* amorphous InGaZnO4, O atom (neighbours Ga at 1.85 Å (which has 4 O), Zn at 1.87 Å (3 O), In at 2.27 Å (6 O), In at 2.39 Å (6 O); 3.02 Å from the defect) at an O vacancy (charge 0; the missing O was bonded to 2 Ga and 1 Zn; nearest metals Ga at 1.6 Å, Ga at 1.6 Å, Zn at 2.0 Å, Zn at 3.8 Å and In at 3.8 Å), 1 eV broadening, energy scale calibrated to ZnO's measured peak: r2SCAN with a full core hole (remark: such values missed their lab check; a learned potential made the glass) rising-edge energy at 0.25 Mb in the O K-edge absorption spectrum 531.98 eV, O K-edge XAS centroid (528–548 eV) 538.67 eV, location of the 1st of 5 maxima in the O K-edge absorption cross-section 535.9 eV, O K-edge absorption peak energy (2nd of 5 peaks) 538.1 eV, energy position of peak 3 of 5 in the O K-edge absorption spectrum 540.2 eV, photon energy of the 4th of 5 absorption maxima at the oxygen K edge 544.7 eV